DFT results

formula; space group; case; functional; density of states within about 0.2 eV of the Fermi level [states/eV per atom]; mean Fermi velocity [10⁵ m/s]; energy relative to the unstrained cell [meV/atom]; uniaxial stress, positive in tension [GPa]
PdLaSi; P-6m2, hexagonal; uniaxial strain ε = -2.4% along [1-100]; AM05; 0.755; 3.792; 3.166; -1.908